DFT results

According to revTPSS, MgGa5 (space group P-6m2, #187) has a cell volume per atom of 18.1 Å³/atom. According to PBE, Co3Bi2S2 (space group C2/m, #12) has a cell volume per atom of 18.4 Å³/atom.